Simulation summary

Crystal & Case & Theory & Remark & Result \\
\hline
amorphous indium zinc oxide with an atomic In:Zn ratio of 5:1 & O atom (bonded to 2 In and 1 Zn; 3.27 Å from the defect) at two interstitial H from a split H2 (charge 0; as one H on metal and a hydroxyl; the metals nearest to either H are In at 1.8 Å, Zn at 2.3 Å, Zn at 2.4 Å, In at 2.8 Å and In at 2.8 Å) & LAK on r2SCAN geometries & such values missed their lab check; a learned potential made the glass & quadrupole coupling C_Q of ¹⁷O 3.08 MHz \\
amorphous indium zinc oxide with an atomic In:Zn ratio of 1:3 & O atom (bonded to 1 In and 3 Zn; 2.79 Å from the defect) at interstitial H (charge +1; as a hydroxyl; nearest metals Zn at 2.3 Å, Zn at 2.5 Å, In at 2.6 Å, In at 2.9 Å and Zn at 2.9 Å) & r²SCAN & such values missed their lab check; a learned potential made the glass; includes a lasting rearrangement of the glass & quadrupole coupling C_Q of ¹⁷O 2.26 MHz; field-gradient asymmetry η 0.53 \\
amorphous In-Ga-Zn oxide (In:Ga:Zn = 1:4:1) & O atom (bonded to 2 Ga and 1 Zn; 2.75 Å from the defect) at interstitial H (charge -1; as H on metal; nearest metals In at 1.7 Å, Ga at 2.6 Å, In at 2.7 Å, Ga at 2.8 Å and Zn at 2.8 Å) & r²SCAN & such values missed their lab check; a learned potential made the glass; usually not the lowest form at this charge & quadrupole coupling C_Q of ¹⁷O 5.43 MHz; field-gradient asymmetry η 0.64 \\
amorphous multicomponent oxide with In, Ga and Zn cations in a mole ratio of 4:2:3 & O atom (bonded to 2 In and 2 Zn; 3.18 Å from the defect) at an O vacancy holding one H (charge -1; as H on metal; the missing O was bonded to 1 In, 1 Ga and 2 Zn; nearest metals Ga at 1.7 Å, Zn at 1.9 Å, Zn at 1.9 Å, In at 2.6 Å and Ga at 3.2 Å) & r²SCAN & such values missed their lab check; a learned potential made the glass; metals trap two of the electrons, and in HSE06 such forms are almost never as stable as charge +1 & quadrupole coupling C_Q of ¹⁷O 2.51 MHz; field-gradient asymmetry η 0.47 \\
amorphous indium zinc oxide with an atomic In:Zn ratio of 1:5 & O atom (bonded to 1 In and 3 Zn; 3.97 Å from the defect) at an O vacancy holding two H (charge +2; as one H on metal and a hydroxyl; the missing O was bonded to 2 In and 2 Zn; nearest metals Zn at 1.8 Å, In at 2.4 Å, In at 2.4 Å, Zn at 2.8 Å and Zn at 3.6 Å) & LAK on r2SCAN geometries & such values missed their lab check; a learned potential made the glass & quadrupole coupling C_Q of ¹⁷O 1.82 MHz \\
amorphous gallium zinc oxide with an atomic Ga:Zn ratio of 1:2 & O atom (bonded to 1 Ga and 3 Zn; 3.16 Å from the defect) at an O vacancy holding two H (charge 0; as two H on metals; the missing O was bonded to 4 Zn; nearest metals Zn at 1.6 Å, Zn at 1.8 Å, Zn at 2.3 Å, Zn at 2.6 Å and Zn at 3.4 Å) & r²SCAN & such values missed their lab check; a learned potential made the glass & quadrupole coupling C_Q of ¹⁷O 3.28 MHz; field-gradient asymmetry η 0.37 \\
amorphous indium zinc oxide with an atomic In:Zn ratio of 1:2 & O atom (bonded to 2 In and 2 Zn at 2.04 to 2.19 Å), undefected host, quenched structure no. 4 & r2SCAN with semicore states & such values missed their lab check; a learned potential made the glass & quadrupole coupling C_Q of ¹⁷O 3.19 MHz \\
amorphous Ga-Zn oxide (Ga:Zn = 5:1) & O atom (bonded to 3 Ga; 3.82 Å from the defect) at interstitial H (charge -1; as H on metal; nearest metals Ga at 1.7 Å, Ga at 1.8 Å, Ga at 2.8 Å, Ga at 3.0 Å and Ga at 3.6 Å) & r²SCAN & such values missed their lab check; a learned potential made the glass; usually not the lowest form at this charge; includes a lasting rearrangement of the glass & quadrupole coupling C_Q of ¹⁷O 5.00 MHz; field-gradient asymmetry η 0.57 \\
amorphous multicomponent oxide with In, Ga and Zn cations in a mole ratio of 2:3:1 & O atom (bonded to 1 In and 2 Ga at 1.86 to 2.17 Å), undefected host, quenched structure no. 6 & r2SCAN with semicore states & such values missed their lab check; a learned potential made the glass; the sign means little, as η is near 1 & quadrupole coupling C_Q of ¹⁷O 5.72 MHz \\
amorphous indium zinc oxide with an atomic In:Zn ratio of 2:1 & O atom (bonded to 3 In and 1 Zn; 3.92 Å from the defect) at interstitial H (charge -1; as H on metal; nearest metals In at 1.8 Å, In at 1.9 Å, Zn at 2.6 Å, In at 3.2 Å and Zn at 3.5 Å) & r²SCAN & such values missed their lab check; a learned potential made the glass; usually not the lowest form at this charge & quadrupole coupling C_Q of ¹⁷O -2.54 MHz; field-gradient asymmetry η 0.25 \\
amorphous indium gallium oxide with an atomic In:Ga ratio of 1:1 & O atom (bonded to 2 In and 1 Ga; 2.84 Å from the defect) at an O vacancy holding one H (charge -1; as H on metal; the missing O was bonded to 4 In; nearest metals In at 2.0 Å, In at 2.1 Å, In at 2.3 Å, In at 2.4 Å and In at 3.8 Å) & LAK on r2SCAN geometries & such values missed their lab check; a learned potential made the glass; it may ionize in a larger cell; metals trap two of the electrons, and in HSE06 such forms are almost never as stable as charge +1 & quadrupole coupling C_Q of ¹⁷O 4.66 MHz \\
amorphous indium gallium oxide with an atomic In:Ga ratio of 1:5 & O atom (bonded to 3 Ga at 1.81 to 2.13 Å), undefected host, quenched structure no. 5 & r2SCAN with semicore states & such values missed their lab check; a learned potential made the glass & quadrupole coupling C_Q of ¹⁷O 2.59 MHz \\
amorphous indium gallium oxide with an atomic In:Ga ratio of 3:1 & O atom (bonded to 2 In and 1 Ga; 3.03 Å from the defect) at an O vacancy holding one H (charge +1; as H on metal; the missing O was bonded to 3 In and 1 Ga; nearest metals Ga at 1.8 Å, In at 2.2 Å, In at 2.3 Å, In at 2.8 Å and Ga at 3.4 Å) & HSE06 on r2SCAN geometries & such values missed their lab check; a learned potential made the glass & quadrupole coupling C_Q of ¹⁷O 4.32 MHz \\
amorphous multicomponent oxide with In, Ga and Zn cations in a mole ratio of 2:1:2 & O atom (bonded to 1 In and 3 Zn; 2.99 Å from the defect) at interstitial H (charge -1; as H on metal; nearest metals Zn at 1.6 Å, In at 1.9 Å, Ga at 3.4 Å, Zn at 3.5 Å and Zn at 3.5 Å) & HSE06 on r2SCAN geometries & such values missed their lab check; a learned potential made the glass; usually not the lowest form at this charge; the sign means little, as η is near 1 & quadrupole coupling C_Q of ¹⁷O 1.65 MHz \\
amorphous multicomponent oxide with In, Ga and Zn cations in a mole ratio of 2:1:1 & O atom (bonded to 3 In and 1 Ga; 3.13 Å from the defect) at an O vacancy holding one H (charge +1; as H on metal; the missing O was bonded to 3 In; nearest metals In at 1.9 Å, In at 2.1 Å, In at 2.3 Å, In at 3.1 Å and Ga at 3.3 Å) & r²SCAN & such values missed their lab check; a learned potential made the glass & quadrupole coupling C_Q of ¹⁷O -2.30 MHz; field-gradient asymmetry η 0.81 \\
amorphous indium gallium oxide with an atomic In:Ga ratio of 1:2 & O atom (bonded to 1 In and 2 Ga; 2.23 Å from the defect) at interstitial H (charge +1; as a hydroxyl; nearest metals Ga at 2.5 Å, In at 2.9 Å, In at 2.9 Å, Ga at 3.0 Å and Ga at 3.2 Å) & LAK on r2SCAN geometries & such values missed their lab check; a learned potential made the glass; the structure isn't a minimum in HSE06 & quadrupole coupling C_Q of ¹⁷O 4.77 MHz \\
amorphous gallium zinc oxide with an atomic Ga:Zn ratio of 1:5 & O atom (neighbours Zn at 1.83 Å (which has 4 O), Zn at 1.86 Å (4 O), Zn at 1.91 Å (4 O); 2.74 Å from the defect) at an O vacancy (charge +2; the missing O was bonded to 1 Ga and 2 Zn; nearest metals Ga at 2.4 Å, Zn at 2.7 Å, Zn at 2.7 Å, Zn at 2.7 Å and Zn at 2.8 Å) & HSE06 on r2SCAN geometries & such values missed their lab check; a learned potential made the glass & quadrupole coupling C_Q of ¹⁷O 3.41 MHz; field-gradient asymmetry η 0.63 \\
amorphous multicomponent oxide with In, Ga and Zn cations in a mole ratio of 1:2:1 & O atom (bonded to 2 In and 2 Ga at 1.97 to 2.46 Å), undefected host, quenched structure no. 7 & LAK on r2SCAN geometries & such values missed their lab check; a learned potential made the glass & quadrupole coupling C_Q of ¹⁷O -1.87 MHz \\
amorphous multicomponent oxide with In, Ga and Zn cations in a mole ratio of 4:1:1 & O atom (bonded to 3 In at 2.08 Å), undefected host, quenched structure no. 7 & LAK on r2SCAN geometries & such values missed their lab check; a learned potential made the glass & quadrupole coupling C_Q of ¹⁷O 5.22 MHz \\
amorphous gallium zinc oxide with an atomic Ga:Zn ratio of 1:1 & O atom (bonded to 1 Ga and 3 Zn; 2.73 Å from the defect) at interstitial H (charge -1; as H on metal; nearest metals Zn at 1.7 Å, Zn at 1.7 Å, Ga at 3.1 Å, Ga at 3.2 Å and Ga at 3.4 Å) & r²SCAN & such values missed their lab check; a learned potential made the glass; usually not the lowest form at this charge; the sign means little, as η is near 1 & quadrupole coupling C_Q of ¹⁷O -2.00 MHz; field-gradient asymmetry η 0.91 \\
amorphous multicomponent oxide with In, Ga and Zn cations in a mole ratio of 1:3:6 & O atom (bonded to 2 Ga and 1 Zn; 3.56 Å from the defect) at an O vacancy holding two H (charge +2; as one H on metal and a hydroxyl; the missing O was bonded to 1 Ga and 3 Zn; nearest metals Ga at 1.6 Å, Zn at 2.1 Å, Zn at 2.1 Å, Zn at 2.6 Å and In at 3.4 Å) & HSE06 on r2SCAN geometries & such values missed their lab check; a learned potential made the glass & quadrupole coupling C_Q of ¹⁷O 4.70 MHz \\
amorphous indium gallium oxide with an atomic In:Ga ratio of 2:1 & O atom (bonded to 4 In; 3.89 Å from the defect) at an O vacancy holding one H (charge -1; as H on metal; the missing O was bonded to 2 In and 1 Ga; nearest metals In at 1.9 Å, In at 2.0 Å, Ga at 2.8 Å, In at 3.4 Å and In at 3.4 Å) & r²SCAN & such values missed their lab check; a learned potential made the glass; it may ionize in a larger cell; metals trap two of the electrons, and in HSE06 such forms are almost never as stable as charge +1; includes a lasting rearrangement of the glass & quadrupole coupling C_Q of ¹⁷O -1.93 MHz; field-gradient asymmetry η 0.33 \\
InGaZnO4 (amorphous, quench rate = 270 K/ps) & O atom (bonded to 2 In and 1 Ga; 3.28 Å from the defect) at an O vacancy with one H 3.0 Å away (charge -1; as H on metal; the missing O was bonded to 1 In, 1 Ga and 1 Zn; the metals nearest to the vacant site are Zn at 1.6 Å, In at 2.0 Å, Ga at 2.5 Å, Zn at 3.1 Å and Zn at 3.5 Å) & HSE06 on r2SCAN geometries & such values missed their lab check; a learned potential made the glass; it may ionize in a larger cell; metals trap two of the electrons, and in HSE06 such forms are almost never as stable as charge +1; includes a lasting rearrangement of the glass & quadrupole coupling C_Q of ¹⁷O 4.54 MHz \\
amorphous indium zinc oxide with an atomic In:Zn ratio of 1:1 & O atom (bonded to 2 In and 2 Zn; 2.84 Å from the defect) at an O vacancy with one H 2.2 Å away (charge -1; as H on metal; the missing O was bonded to 2 In and 1 Zn; the metals nearest to the vacant site are Zn at 1.7 Å, In at 1.7 Å, In at 1.9 Å, Zn at 3.1 Å and Zn at 3.5 Å) & LAK on r2SCAN geometries & such values missed their lab check; a learned potential made the glass; it may ionize in a larger cell; metals trap two of the electrons, and in HSE06 such forms are almost never as stable as charge +1 & quadrupole coupling C_Q of ¹⁷O 1.41 MHz \\
non-crystalline Ga2O3 & O atom (bonded to 3 Ga; 2.58 Å from the defect) at an O vacancy holding one H (charge -1; as H on metal; the missing O was bonded to 3 Ga; nearest metals Ga at 1.4 Å, Ga at 1.5 Å, Ga at 2.6 Å, Ga at 2.8 Å and Ga at 3.4 Å) & HSE06 on r2SCAN geometries & such values missed their lab check; a learned potential made the glass; the structure isn't a minimum in HSE06; metals trap two of the electrons & quadrupole coupling C_Q of ¹⁷O 6.64 MHz \\
amorphous In-Ga-Zn oxide (In:Ga:Zn = 2:1:3) & O atom (bonded to 3 In and 1 Zn; 2.85 Å from the defect) at an O vacancy holding one H (charge +1; as H on metal; the missing O was bonded to 2 In and 2 Zn; nearest metals Zn at 1.8 Å, In at 2.0 Å, In at 2.5 Å, Zn at 2.7 Å and In at 3.5 Å) & r²SCAN & such values missed their lab check; a learned potential made the glass & quadrupole coupling C_Q of ¹⁷O 1.79 MHz; field-gradient asymmetry η 0.70 \\
amorphous gallium zinc oxide with an atomic Ga:Zn ratio of 2:1 & O atom (bonded to 2 Ga and 1 Zn; 3.07 Å from the defect) (the higher in coupling of 2 such) at an O vacancy (charge +2; the missing O was bonded to 2 Ga and 1 Zn; nearest metals Ga at 2.3 Å, Zn at 2.3 Å, Ga at 2.4 Å, Ga at 3.1 Å and Ga at 3.4 Å) & r²SCAN & such values missed their lab check; a learned potential made the glass & quadrupole coupling C_Q of ¹⁷O 5.46 MHz; field-gradient asymmetry η 0.36 \\
amorphous multicomponent oxide with In, Ga and Zn cations in a mole ratio of 3:2:1 & O atom (bonded to 1 In, 1 Ga and 1 Zn; 3.44 Å from the defect) at an O vacancy holding one H (charge -1; as H on metal; the missing O was bonded to 2 In, 1 Ga and 1 Zn; nearest metals Ga at 2.1 Å, In at 2.1 Å, Zn at 2.5 Å, In at 2.5 Å and In at 3.6 Å) & HSE06 on r2SCAN geometries & such values missed their lab check; a learned potential made the glass; metals trap two of the electrons, and in HSE06 such forms are almost never as stable as charge +1; includes a lasting rearrangement of the glass & quadrupole coupling C_Q of ¹⁷O 5.61 MHz \\
non-crystalline In2O3 & O atom (bonded to 4 In at 2.12 to 2.37 Å), undefected host, quenched structure no. 7 & r2SCAN with semicore states & such values missed their lab check; a learned potential made the glass & quadrupole coupling C_Q of ¹⁷O -1.87 MHz \\
amorphous multicomponent oxide with In, Ga and Zn cations in a mole ratio of 1:1:4 & O atom (bonded to 2 In and 2 Zn; 3.31 Å from the defect) at an O vacancy (charge +2; the missing O was bonded to 2 In and 2 Zn; nearest metals Zn at 2.2 Å, Zn at 2.2 Å, Ga at 2.7 Å, In at 2.8 Å and In at 2.9 Å) & r²SCAN & such values missed their lab check; a learned potential made the glass & quadrupole coupling C_Q of ¹⁷O 2.19 MHz; field-gradient asymmetry η 0.86 \\
amorphous In-Ga-Zn oxide (In:Ga:Zn = 1:1:2) & O atom (bonded to 1 In, 1 Ga and 1 Zn; 2.85 Å from the defect) at an O vacancy holding two H (charge 0; as two H on metals; the missing O was bonded to 1 Ga and 2 Zn; nearest metals Ga at 1.9 Å, Zn at 1.9 Å, Zn at 2.1 Å, Zn at 3.1 Å and Ga at 3.3 Å) & LAK on r2SCAN geometries & such values missed their lab check; a learned potential made the glass & quadrupole coupling C_Q of ¹⁷O 5.18 MHz \\
amorphous In-Ga-Zn oxide (In:Ga:Zn = 3:1:1) & O atom (bonded to 1 In and 2 Ga; 2.98 Å from the defect) at an O vacancy (charge 0; the missing O was bonded to 4 In; nearest metals In at 1.8 Å, In at 1.9 Å, In at 2.3 Å, In at 2.8 Å and Zn at 3.8 Å) & HSE06 on r2SCAN geometries & such values missed their lab check; a learned potential made the glass; the structure isn't a minimum in HSE06; includes a lasting rearrangement of the glass & quadrupole coupling C_Q of ¹⁷O 5.59 MHz \\